First-principles data

According to DFT-PBEsol, Sb replacing Si (9-fold site) in Pt2Si in P31m (site fraction 1/9) has a substitution energy of 2.16 eV.